We ran HSE on monoclinic aluminium oxide (Al2O3) (No. 15) and found that its computed band gap is 6.54 eV. Experiment gives Al2O3 (phase not stated) a band gap of 8.7 eV. When the tetragonal Ir2Sc3Zn(101) surface (No. 123) (12.1 Å thick) is calculated with HSE, the computed band gap is 0.00 eV. We ran r²SCAN on the tetragonal Ir2Rh(001) surface (No. 141) (5.7 Å thick) and found that its computed band gap is 0.00 eV. When trigonal AuBiCuIn (No. 156) is calculated with r²SCAN, the computed band gap is 0.00 eV. We ran r²SCAN on an ultrathin sheet of monoclinic CoS3Sb (No. 12) (2-layer-thick film) (remark: doubtful: the gap is so narrow that the bands may be crossed or inverted) and found that its computed band gap is 0.03 eV. We ran rSCAN on cubic BeLi2Sn (No. 216) and found that its computed band gap is 0.15 eV. We ran GGA-PBEsol on the orthorhombic CoGeU(010) surface (No. 62) (6.5 Å thick) and found that its computed band gap is 0.00 eV. Experiment gives bulk CoGeU (Pnma) a band gap of 0 eV (a metal, no gap). When tetragonal STe3Zn4 (No. 121) is calculated with HSE, the computed band gap is 2.20 eV. When monoclinic AsO3Sb (No. 14) is calculated with HISS, the computed band gap is 5.12 eV. When orthorhombic La2Pd2SnZn (No. 26) is calculated with HSEsol, the computed band gap is 0.00 eV. When the A-type yttrium(III) oxide(10-11) surface (No. 164) (5.5 Å thick) is calculated with HSE, the computed band gap is 2.27 eV. Measurements on bulk Y2O3 (Ia-3) find a band gap of 5.6 eV (approximate value). When trigonal AlHf2Ni4Zn (No. 164) is calculated with HSE03, the computed band gap is 0.00 eV. We ran HSE on the tetragonal InMg2SnSr(100) surface (No. 107) (4.7 Å thick) and found that its computed band gap is 0.00 eV. We ran r²SCAN on tetragonal Hf4N4Ti (No. 87) and found that its computed band gap is 0.00 eV. When cubic GaMgNiRu (No. 216) is calculated with HISS, the computed band gap is 0.00 eV. We ran GAM on the monoclinic CoGeSc2Si(010) surface (No. 12) (7.9 Å thick) and found that its computed band gap is 0.00 eV.